DFT results

With r²SCAN, we obtain for a neutral V vacancy (8-fold site) in V5P3N (space group P63/mcm) (36-atom cell, from the pure elements) an energy of formation of 0.6 eV.

With MACE-MPA-0 (machine-learned potential), we obtain for the (11-20) surface of Hf3O (space group P6_322, hexagonal) (thickness t = 11.0 Å) a specific surface energy of 2.1 J/m².

Calculations on Sc3Ga4AlAs8 (space group Pm) with PET-OMat-S (machine-learned potential) yield an arithmetic mean of the Voigt and Reuss shear moduli of 15.91 GPa, a Young's modulus E in the Hill approximation of 43.57 GPa, a highest Γ-point phonon frequency of the simulation cell of 337.1 cm-1, a νH of 0.369, a longitudinal wave velocity of the polycrystalline aggregate of 4.285 km/s and a polycrystalline shear wave velocity of 1.950 km/s.

Calculations on the (010) surface of BaCF (space group C2/m) (10.8 Å film) with HSE06 yield a specific surface energy of 0.5 J/m².

With r²SCAN, we obtain for the (10-10) surface of Sc6PdSi2 (space group P-62m) (18.9 Å film) a DOS near EF (about ±0.2 eV) of 1.283 states/eV per atom.

With r²SCAN, we obtain for the (100) surface of BaMgBiF (space group P4/nmm, tetragonal) (thickness t = 13.9 Å) a valence band maximum below the vacuum level of 3.4 eV.

Calculations on the (001) surface of Sr5Ga2 (space group C2/c, monoclinic) (thickness t = 8.1 Å) with r2SCAN+SOC yield a vacuum work function of 2.7 eV.

With PBEsol, we obtain for Bi substituting for W in scheelite-type BaWO4 (space group I41/a) (1 in 4) a M_tot per cell of 1 μB and a largest local spin magnetic moment μ_spin of 0.156 μB.

Calculations on La2PbO5 (space group Pbam) with SCAN+rVV10 yield an E_form of -2.8 eV/atom.

With HSE06, we obtain for Bi replacing Sn (Bi_Sn) in Pd3Sn2S2 (space group I2_13, cubic) (1/8 substitution) a DOS near EF (about ±0.4 eV) of 0.259 states/eV per atom.

Calculations on Pb3STeSe (space group C2, monoclinic) with rVV10 (remark: doubtful: it includes the strain energy of another functional's geometry) yield an energy of mixing ΔE_mix (reference states: Pb3SSe2 and Pb3STe2, both in space group C2/m) of 10.48 meV atom⁻¹.

Calculations on Na replacing Ir (Na_Ir) in Ca5Ir3O12 (space group P-62m, hexagonal) (1/6 substitution) with TM (remark: doubtful: it includes the strain energy of another functional's geometry) yield a ΔE_sub of 1.3 eV.

Calculations on a 2D form of chlorothiodithiazyl chloride (space group P2_1, monoclinic) (2 monolayers) with HSE03 (remark: doubtful) yield a valence band maximum below the vacuum level of 6.5 eV.

Calculations on SmBi2O4Cl (space group P4/mmm) with r²SCAN yield a DOS near EF (about ±0.4 eV) of 0.251 states/eV per atom, a spin polarization near the Fermi level of 99.76 % and a largest local spin magnetic moment μ_spin of 4.958 μB.

With r2SCAN0, we obtain for Al4CO4 (space group Cmc21) a calculated VBM–CBM gap of 6.2 eV.

Calculations on Zr replacing Nb (Zr_Nb) (next to 12 Co, 1 Nb and 3 W) in TaNb2WCo8 (space group P3m1, trigonal) (1/6 substitution) with r²SCAN yield a lattice parameter a of 4.706 Å, a c lattice constant of 7.691 Å, an average bond length at the dopant site (16 nearest neighbors) of 2.815 Å and a volume change per atom of 0.698 %.

With LDA, we obtain for Ti3SiC (space group Cmcm, orthorhombic) a DOS near EF (about ±0.4 eV) of 0.619 states/eV per atom.

Calculations on Y substituting for Ba (11-fold site) in Ba2InTe4 (space group P21/m) (1 in 8) with PBEsol (remark: doubtful) yield a DOS near EF (about ±0.4 eV) of 0.133 states/eV per atom.

With r²SCAN, we obtain for B2 rhodium aluminide (space group Pm-3m, cubic) a lattice parameter a of 2.977 Å. In experiments on it, a = 2.981 Å (B2).

With rev-vdW-DF2, we obtain for W3Se5Te (space group Cm) an atomic volume of 22 Å^3/atom.

With r2SCAN+D3(BJ)-ATM, we obtain for the (100) surface of In3Al2Sb5 (space group Imm2, orthorhombic) (thickness t = 9.0 Å) a calculated min. direct gap of 1.017 eV.

With vdW-DF-cx, we obtain for a neutral I monovacancy (V_I) (next to 2 Ge) in Cs2GeI4 (space group I4/mmm, tetragonal) (35 atoms per supercell) a calculated HOMO-LUMO gap of 0.000 eV.

Calculations on the (10-10) surface of TiTaAl (space group P6_3/mmc, hexagonal) (thickness t = 7.9 Å) with r2SCAN+rVV10 yield a specific surface energy of 2.8 J/m².

With r²SCAN, we obtain for the (101) surface of La5Ag4Sn (space group P4/mmm, tetragonal) (thickness t = 14.6 Å) a specific surface energy of 0.9 J/m².

With r2SCAN+D3(BJ)-ATM, we obtain for H replacing O (H_O) (next to 4 Al) in CaTi2O4-type magnesium aluminium oxide (1/40 substitution) a ΔE_sub of 8.0 eV.

Calculations on a sheet of In2TeSe (space group P-3m1) (1 layer) with r2SCAN+D3(BJ) yield an energy of cleavage of 0.2 J/m².

Calculations on Ge replacing N (Ge_N) in Sr3NBi (space group Pm-3m, cubic) (1/7 substitution) with HSE06 (remark: doubtful: it includes the strain energy of another functional's geometry) yield a ΔE_sub of 2.9 eV.

Calculations on P replacing O (P_O) in aluminium orthovanadate (space group F-43m, cubic) (1/16 substitution) with MS0 yield a M_tot per cell of 1 μB and a largest local spin magnetic moment μ_spin of 0.354 μB.

With PBEsol, we obtain for a neutral S monovacancy (V_S) in Cu2HgSiS2Se2 (space group C2, monoclinic) (32 atoms per supercell) a calculated maximum bandgap in the neighbourhood of the Fermi energy of 0.350 eV and a calculated HOMO-LUMO gap of 0.350 eV.

With PET-OMat-S (machine-learned potential), we obtain for CuMnGaSeS2 (space group P1, triclinic) (remark: not the ground state) an arithmetic mean of the Voigt and Reuss shear moduli of 24.10 GPa, a Young's modulus E in the Hill approximation of 64.33 GPa, a highest Γ-point phonon frequency of the simulation cell of 341.1 cm-1, an energy of mixing ΔE_mix (reference states: CuMnGaS3 and CuMnGaSe3, both in space group Cm) of 1.428 meV atom⁻¹, a νH of 0.335 and a longitudinal wave velocity of the polycrystalline aggregate of 4.713 km/s.

Calculations on the (11-20) surface of TiAuAl (space group P-6m2, hexagonal) (thickness t = 4.3 Å) with rev-vdW-DF2 yield a vacuum work function of 4.8 eV.

Calculations on Ti3Ag3Au (space group Cmcm) with r²SCAN (remark: doubtful: the cells may be in different spin or electronic states, so their differences needn't come from the stated change) yield a total magnetic moment per atom of 0.1 μB/atom.